Calculations on Ba<sub>2</sub>Ca<sub>5</sub>Sr<sub>4</sub> [C2/m, no. 12] with r2SCAN meta-GGA yield a shear modulus of 7.0 GPa, a Young's modulus of 17.7 GPa, a Poisson ratio of 0.26, a density of 2.32 g/cm³, a hydrostatic bulk modulus of 12.2 GPa and a universal anisotropy index of 1.1.
With r2SCAN meta-GGA, we obtain for Co<sub>2</sub>Hf<sub>2</sub>Nb [Immm, no. 71] a mean Bader basin volume (Hf) of 15.1 Å³, a mean Bader basin volume (Nb) of 17.3 Å³ and a mean Bader basin volume (Co) of 17.4 Å³.